Calculated properties

rev-vdW-DF2 predicts that monoclinic Mo4SeTe7 [No. 6] (-1.5% (001) biaxial strain) has an a-axis length of 5.977 Å, a unit cell dimension b of 3.452 Å, a lattice constant c of 14.09 Å, a D_calc of 7.743 g cm⁻³, a mean distance to the closest neighbouring atom of 2.675 Å and a shortest bond length from Mo to its first coordination sphere of 2.546 Å.
PBE predicts that Pb3SnSe4 [P4/mmm] has an a-axis length of 4.363 Å, a lattice constant c of 12.39 Å, a D_calc of 7.436 g cm⁻³, a mean distance to the closest neighbouring atom of 3.071 Å, a shortest bond length from Sn to its first coordination sphere of 3.047 Å and a largest Sn–ligand distance in the first coordination shell of 3.085 Å.
MACE-MPA-0 (machine-learned potential) predicts that CdIn4As4Te [R3m] has an incompressibility of 48 GPa.
PET-OMat-S (machine-learned potential) predicts that tetragonal CrLi2Te2 [No. 115] has a C44 of 4.30 GPa, a Voigt-Reuss-Hill Poisson ratio ν_VRH of 0.363, a longitudinal sound speed in the polycrystalline material of 2.782 km s⁻¹, a polycrystalline transverse sound velocity of 1.291 km s⁻¹ and a θ_D from the mean sound velocity of 145.0 K.